{"compound": "cubic Y2O3", "space_group": "Ia-3", "system": "N on O's site next to N on O's site, charge +1, spin 1/2, about C2 symmetry, nucleus: O with 4 Y at 2.23 to 2.34 Å, 4.63 Å from the atom with the most spin, mean of 4 alike", "method": "DD-PBE0 on HSE06 geometries", "¹⁷O hyperfine coupling (Axx + Ayy + Azz)/3 [MHz]": -2.40, "¹⁷O anisotropic hfi parameter (A∥ − a)/2 [MHz]": -0.71, "¹⁷O nuclear quadrupole coupling e²Qq/h [MHz]": -0.84, "spin-up minus spin-down electron count in the atom's Voronoi cell [electrons]": 0.004}